Within HSE06 ΔSCF on r2SCAN+rVV10 geometries, a C atom (in C2H4Al; bonded to 2 H, C and Al; one of 2 alike) of the adsorbed product of the step O-AlEt2* → O-Al(CH2CH2)* + C2H6 (earlier: AlEt3 monomer binds at O-H and loses Et as C2H6) on α-cristobalite SiO₂(101) slab with single (Q3) silanols at a coverage of 4.9 nm⁻² (surface coverage 0.61 nm⁻²) (remark: not checked against measurements; the product may have lower forms) is found to have a C 1s core-level shift vs. C bonded to 2 H, C and Al in gas-phase Al(C2H5)3 of -0.94 eV.